Simulation summary

crystal; space group; system; method; remark; result
single Ca atom on suspended 1H-MoS₂ monolayer with a 21.8° 5-7 tilt grain boundary having Mo-Mo bonds; -; -; rev-vdW-DF2 on r2SCAN+rVV10 geometries; the same calculation in r2SCAN+rVV10 missed its lab check; "E_bind at the most favourable binding site, free-atom reference, positive when bound 4.28 eV; energy relative to an adatom on the pristine sheet at its deepest site -2.93 eV"
reaction Ru(Me-amd)2(CO)2* + O* → Ru(Me-amd)(CO)2* + CH3NC(CH3)(O)NCH3* on Ru(0001) precovered with 7.5 O per nm²; -; 1.59 nm² cell, Me-amd: N,N'-dimethylacetamidinate; harmonic transition-state theory on r2SCAN+rVV10//rev-vdW-DF2; "the same calculation in rev-vdW-DF2 missed its lab check on clean surfaces' barriers; the barrier may be far too high, as the path may not begin at the reactant's lowest pose; the barrier may be too low, as DFT didn't follow the whole path; a lower path may have been missed; only an estimate, as no saddle converged; may be too fast, as any rise to the separated fragments isn't counted"; "log10 of the forward rate constant in s⁻¹ at 200 °C, per site at unit coverages -29.8; log10 of the forward rate constant in s⁻¹ at 300 °C, per site at unit coverages -21.6; log10 of the forward rate constant in s⁻¹ at 400 °C, per site at unit coverages -15.8"
a-InGaZnO (In:Ga:Zn = 1:3:6); -; "O atom (bonded to 4 Zn; 3.09 Å from the defect) at interstitial H (charge +1; as a hydroxyl; nearest metals Zn at 2.4 Å, Zn at 2.4 Å, Zn at 2.5 Å, Ga at 2.6 Å and Zn at 2.6 Å)"; LAK on r2SCAN geometries; "such values missed their lab check; a learned potential made the glass"; ¹⁷O quadrupole coupling constant (C_Q) 2.02 MHz
amorphous ternary oxide containing indium and gallium in a mole ratio of 2 to 1; -; "In atom (bonded to 5 O and 1 H; to 6 O without the defect; 2.02 Å from the defect) at an O vacancy holding one H (charge +1; as H on metal; the missing O was bonded to 3 In and 1 Ga; nearest metals In at 2.2 Å, In at 2.2 Å, In at 2.2 Å, Ga at 2.3 Å and Ga at 4.0 Å)"; DFT-r2SCAN; "not checked against measurements; a learned potential made the glass; without the cell's charged background, about 0.2 eV higher per unit of positive charge; with the core hole its sign may differ"; "In 1s XPS binding energy shift (initial-state approximation) referenced to the mean of all In sites in the defect-free film 0.45 eV; In 1s BE shift (initial state only, same atom, defective minus pristine) 0.39 eV"
H₃PO₄-aided aqueous hydrolysis of Si-O in Si(CH₂CH₂CF₃)(OH)₂-OSiH₃, a cluster model of a low-κ film or a silane monolayer; -; 3 additional explicit H₂O, etchant at 1 mol L⁻¹, associative reaction path; ωB97M-V/SMD//B3LYP-D4; this method missed its lab check; "electronic part (gas phase) of the Gibbs activation barrier at 25 °C -38.1 kJ mol⁻¹; contribution of implicit solvation to the free energy of activation at 25 °C 58.6 kJ mol⁻¹; ΔZPE‡ at 25 °C 8.7 kJ mol⁻¹; ΔH‡_thermal (25 °C, excl. ZPE) -8.4 kJ mol⁻¹; entropy term (-TΔS) of the free energy barrier at 25 °C 78.3 kJ mol⁻¹"
ordered Hf₀.₅Zr₀.₅O₂; Pc; H in an interstitial position adjacent to substitutional Al on the Zr site, total magnetic moment 1 μB for q = -1 and 0 μB for q = -2, metastable configuration at q = -1; DFT-HSE06; one charge is never the lowest (negative U); "ΔQ (-1/-2) 5.06 amu^½ Å; maximum atomic displacement between charge states -1 and -2 0.55 Å"
BN; F-43m; Si on B's site next to a vacancy of B, charge -1, spin 1/2, about Cs symmetry, nucleus: N with 4 B at 1.56 to 1.58 Å, 2.43 Å from the atom with the most spin, mean of 2 alike; PBEsol on HSE06 geometries; -; "isotropic part of the nitrogen-14 hyperfine tensor 6.71 MHz; nitrogen-14 anisotropic hyperfine parameter (A∥ − a)/2 2.48 MHz; ¹⁴N NQCC 0.08 MHz; spin-up minus spin-down electron count in the atom's Voronoi cell 0.040 electrons"
gas-phase OA reaction Rh(C₂H₄)(acac) + H₂S ⟶ RhH(C₂H₄)(acac)(SH); -; acac: acetylacetonate; ωB97X-D3(BJ); -; "q(Rh) (Hirshfeld, reactant 1) 0.33 e; length of the reacting S–H bond in the second reactant 1.34 Å; S-H Mayer BO (reacting bond, reactant 2) 0.99; Hirshfeld atomic charge q(S) in the second reactant -0.13 e"
interstitial O in amorphous In-Ga-Zn oxide (In:Ga:Zn = 4:1:1); -; at a site where it rests at charge 0 as a peroxide ion, with O bonded to In at 2.15 Å, In at 2.37 Å, and O bonded to In at 2.15 Å, In at 2.28 Å, In at 2.38 Å, Fermi level at the conduction band minimum, against ½O2; DD-PBE0; "a learned potential made the glass; not checked against measurements, and a related check on crystals missed; a single hole may be bound too weakly; one site in one model; includes a lasting rearrangement of the glass"; defect formation energy, q = -1 -0.03 eV
F-terminated wurtzite ZnO(10-10) with 11.9 F/nm²; -; ligand transfer F* + CF3COOH → CF3COO* + HF, which hands CF3COO to a top Zn atom (originally bonded to 4 F and 1 O), simulation cell with a 1.34 nm² cross-section parallel to the surface; transition-state theory on RPBE//r2SCAN+rVV10; "r2SCAN+rVV10 missed its lab check on barriers; a lower path may exist; the barrier may be largely the molecule's release from another site; the saddle may be that of another motion; the surface is metastable, as it has a lower form"; "log10 of the reaction rate per free site (s⁻¹) from the gas at 1 Torr and 150 °C -9.1; log10 of the reaction rate per free site (s⁻¹) from the gas at 1 Torr and 250 °C -7.4; log10 of the reaction rate per free site (s⁻¹) from the gas at 1 Torr and 350 °C -6.3"
4H-SiC; P63mc; Mg on Si's site next to vanadium (V, which isn't a vacancy) on Si's site, 4H polytype, charge 0, Cs symmetry, local vibrational mode: the highest of 3, mostly of atoms other than the defect's Mg, in a phonon gap; DFT-r2SCAN; -; "kinetic energy fraction of the mode localized on a C neighbor at 2.06 Å from the defect Mg 0.41; kinetic energy distribution (KED) fraction for one carbon atom in the vicinity of the defect 0.18; fraction of the mode's kinetic energy localized on the defect's Mg atom 0.06; kinetic energy distribution (KED) fraction for one vanadium atom in the vicinity of the defect 0.02"
Sb2Te3; -; recoiling Sb atom, tetradymite structure, bonded to 6 Te, 140-atom cell at 0 K, at r2SCAN+rVV10's lattice, kicked along [-0.38 -0.62 1 0.15], 31° from pointing at a bonded neighbour, on a line that passes 1.5 Å from the Te atom 2.6 Å ahead, one trajectory after a recoil of 7.57 eV; DFT-r2SCAN; not checked against measurements; excess energy of the relaxed damaged cell over the undamaged cell 1.10 eV
amorphous InGaZnO₄ generated with a cooling rate of 3 K/ps; -; "O atom (neighbours Ga at 1.85 Å (which has 5 O), Zn at 2.15 Å (4 O), In at 2.23 Å (6 O), In at 2.25 Å (5 O); 2.44 Å from the defect) at an O vacancy (charge +2; the missing O was bonded to 2 In and 1 Ga; nearest metals Ga at 2.3 Å, In at 2.5 Å, Zn at 2.6 Å, In at 2.9 Å and Zn at 3.2 Å), spectral broadening 1 eV, measured ZnO peak used as the energy calibration standard"; r2SCAN with half a core hole; "such values missed their lab check; a learned potential made the glass; includes a lasting rearrangement of the glass"; "rising-edge energy at 0.25 Mb in the O K-edge absorption spectrum 531.87 eV; O K-edge absorption centroid position in the 528–548 eV window 538.67 eV; energy of the 1st of 4 peaks in the oxygen K-edge X-ray absorption spectrum 533.9 eV; O K-edge XAS peak position (peak 2 of 4) 537.8 eV; O K-edge XANES peak position (peak 3 of 4) 541.3 eV; X-ray absorption peak energy Ep (O K edge, 4th of 4 peaks) 543.4 eV"
amorphous In-Ga-Zn oxide (In:Ga:Zn = 1:3:2); -; O atom (neighbours Ga at 1.82 Å (which has 4 O), Ga at 1.88 Å (4 O), In at 2.11 Å (5 O)), defect-free, quenched sample 6; DFT-r2SCAN; "not checked against measurements; a learned potential made the glass"; O 1s XPS binding energy shift (initial-state approximation) referenced to the mean of all O sites in the defect-free film 0.07 eV
ordered In₀.₅Ga₀.₅As; -; arsenic recoil atom, CuAu-ordered zinc blende, PKA bonded to 2 Ga and 2 In, 144-atom supercell, 0 K, recoil along [1 -0.47 -0.69], 56° from the nearest bond direction, impact parameter 1.2 Å to the In atom 4.8 Å ahead, single trajectory at E_PKA = 13.1 eV; r2SCAN molecular dynamics; -; "PKA displacement magnitude Δr(t = 6.9 fs) 0.40 Å; PKA displacement magnitude Δr(t = 8.88 fs) 0.51 Å; PKA displacement magnitude Δr(t = 12.93 fs) 0.73 Å; PKA displacement magnitude Δr(t = 19.25 fs) 1.07 Å; PKA displacement magnitude Δr(t = 28.09 fs) 1.51 Å; PKA displacement magnitude Δr(t = 39.73 fs) 2.06 Å"
diamond-cubic germanium; -; Co at a substitutional site, at the measured lattice, charge -1, spin 1, about C3v symmetry, nucleus: Ge with 4 Ge at 2.44 to 2.46 Å, 3.99 Å from the atom with the most spin, mean of 3 alike; PBEsol on HSE06 geometries; "a mean over unlike nuclei or directions; sensitive to the k-mesh"; spin-up minus spin-down electron count in the atom's Voronoi cell 0.001 electrons
BH3 adsorbed on Rh(111) precovered with 2.5 Me-amd per nm²; -; 1.57 nm² cell, Me-amd: N,N'-dimethylacetamidinate; rev-vdW-DF2; -; "d(B_ads–Rh_surf), shortest 2.13 Å; d(H_ads–Rh_surf), shortest 1.82 Å; length of the longest B-H bond within the adsorbed species 1.31 Å"
clean Si₀.₅Ge₀.₅(100)-p(2×2) with buckled dimers; -; O atom (bonded to H and O, and to Si of the surface) of intact adsorbed H2O2, surface coverage 0.82 nm⁻²; r2SCAN+rVV10; "one random arrangement of the alloy; at best metastable, as a reacted form is lower"; "length of the O–H bond 0.99 Å; length of the O–O bond 1.47 Å; oxygen–silicon bond distance to the surface 1.92 Å; vertical offset Δz from the highest non-H atom of the pre-adsorption surface 1.0 Å"
bare bixbyite In2O3(111); -; "S atom (bonded to H and C, and to In of the surface; donating an H bond to O) of intact adsorbed EtSH, coverage 0.56 per nm²"; PBEsol ΔSCF on r2SCAN+rVV10 geometries; "its lab check passed, but had no case like this; at best metastable, as a reacted form is lower"; S 2p3/2 binding energy (referenced to the vacuum level of the adsorbate-free surface, calibrated to one measured line) 168.89 eV
cleavage of SiH₃Cl* into SiH₂Cl* + H* on a TaSi₂(10-12) slab terminated by Si and pre-covered by 7.9 CH₃O per nm²; -; 1.53 nm² of surface per periodic cell; RPBE//rev-vdW-DF2; "the surface itself rearranges; an adsorbed state may be short-lived; it may split as it lands; the layer has a lower arrangement that the search missed; the saddle has no imaginary mode on a rigid slab; the search may have missed a lower arrangement of the layer; may include a further rebuilding of the surface; the saddle is mainly another motion than the bond's breaking; the reactant is unbound in this method, so this means little"; reaction barrier measured from the adsorbed reactant 0.15 eV
Si-O bond cleavage in Si(C(CH₃)₃)(OH)₂-OSiH₃ by HF plus H₃O⁺ in aqueous solution (low-k film or silane monolayer cluster model); -; 3 extra explicit H2O, [preassociated etchant] = 1 M, associative mechanism; r2SCAN-D4/SMD//B3LYP-D4; this method missed its lab check; "ΔG‡(25 °C, largest rise from reactants or any earlier minimum) 74.4 kJ mol⁻¹; lg(k/s⁻¹) per bond from Eyring theory at 25 °C and c(preassociated etchant) = 1 mol/L -0.2"
HfF₄(100) surface with one added formula unit of HfF₄; -; reaction Hf(HCOO)4* → Hf(HCOO)4(g) at the added Hf atom (originally bonded to 6 F), simulation cell with a 1.52 nm² cross-section parallel to the surface; r2SCAN+rVV10; not checked against measurements; E_des of the etch product 3.76 eV
initially clean GaAs(110) surface with Cl added to a coverage of 3.0 × 10¹⁴ cm⁻²; -; recoil ejection of As from the surface, kick along the outward normal to the As atom, which has 2 As-Ga and 1 As-As bonds to the surface and lies 0.50 Å below the highest atom, 1.35 nm² cell at 0 K, one trajectory after a recoil of 6.337 eV; r2SCAN molecular dynamics; -; "displacement of As along the outward surface normal after 14.42 fs 0.57 Å; displacement of As along the outward surface normal after 27.38 fs 1.01 Å; displacement of As along the outward surface normal after 47.23 fs 1.53 Å; displacement of As along the outward surface normal after 73.39 fs 2.03 Å; displacement of As along the outward surface normal after 104.65 fs 2.52 Å; displacement of As along the outward surface normal after 140.37 fs 3.01 Å"
gaseous YCl3(NHMe2); -; name: trichloro(dimethylamine)yttrium; CCSD(T)//ωB97X-D3(BJ); not checked against measurements; "ionisation energy (vertical) 11.00 eV; IP_ad (cation is a complex of weakly interacting fragments) 9.47 eV; EA (adiabatic) 0.47 eV; vertical detachment energy (VDE) of the anion 1.29 eV"
hydroxylated (-111) face of monoclinic-phase HfO₂ with singly coordinated OH at 2.3 nm⁻² and bridging OH at 2.3 nm⁻²; -; band of the antisymmetric C-H stretch of CH2 bonded to two C (one mode per cell) at the reacting site after the step O-H* + Ru(EtCp)(dmpd) → O-Ru(EtCp)* + Hdmpd (dmpd = 2,4-dimethylpentadienyl), cell covering 1.3 square nanometres; r2SCAN+rVV10; "not checked against measurements; the product may have lower forms"; infrared band strength per cell for out-of-plane polarisation 0.9 km/mol
rock-salt MgO with 1 Al for Mg and 1 N for O in 16 formula units; -; lowest arrangement found, stress-free, space group I4mm, pseudocubic axes a ≤ b ≤ c; DFT-PBEsol; the same calculation in PBEsol on the r2SCAN+rVV10 structure missed its lab check; "ε∞ along a 3.32; b-axis optical permittivity 3.31; ε∞ (E ∥ c) 3.31"
adsorbate-free Mo(110); -; C atom (bonded to 3 C, and to Mo of the surface) of intact adsorbed Ru(EtCp)2, surface coverage 0.89 nm⁻²; PBEsol ΔSCF on r2SCAN+rVV10 geometries; "not checked against measurements; partly dissociated, with a bond stretched by over 18%"; core-level C 1s binding-energy shift (relative to C bonded to 3 C and Ru in gaseous Ru(EtCp)2, after adding the adsorbate-free surface's work function) -0.68 eV
V_O in a-Sn-Zn-O (Sn:Zn = 1:2); -; -; HISS; "a learned potential made the glass; not checked against measurements"; σ_sites of the minimum single-hop vacancy hopping barrier, q = +2 0.38 eV
monoclinic zirconia; -; H in an interstitial position adjacent to substitutional Ca on the Zr site, charge 0, spin 1/2, about C1 symmetry, nucleus: Zr with 7 O at 2.05 to 2.32 Å, 2.14 Å from the atom with the most spin; PBEsol on HSE06 geometries; this charge is never the stable one; "⁹¹Zr nuclear quadrupole coupling constant (NQCC) 22.3 MHz; spin-up minus spin-down electron count in the atom's Voronoi cell -0.006 electrons"
a 5-atom Nb cluster on graphene; -; unreacted with the surface; rev-vdW-DF2; the same calculation in r2SCAN+rVV10 missed its lab check; heaped or upright minus flat-lying energy difference -1.67 eV
glassy ZnSnO₃; -; reaction Zn-O + NH3 → Zn-NH2 + H-O of one molecule with one Zn-O bond, single 2.01 Å bond chosen for low ETS, 4 O around the attacked Zn, 2 Sn and 1 Zn around the leaving O, whose other bonds make 98° and 132° with this one; PBE0-D3(BJ) on r2SCAN+rVV10 geometries; "barely checked against measurements; a learned potential made the glass; other bonds change too; probably about 0.2 eV too low, to judge by coupled cluster on molecules; the search is unsure in glasses with a metal; the energy may include a settling of the glass; a higher saddle may lie on the way"; energy of the transition state with respect to the separated reactants (free molecule and glass) 0.59 eV
α-alumina; R-3c; substitutional P on the Al site, charge -1, C3 symmetry, atom: the defect's P, with 3 O as neighbours; DFT-r2SCAN; -; "Einstein frequency along the stiffest axis (all other atoms fixed) 330 cm-1; single-atom vibrational frequency along the axis of intermediate stiffness with all other atoms frozen 330 cm-1; Einstein wavenumber along the softest principal axis (all other atoms fixed) 284 cm-1"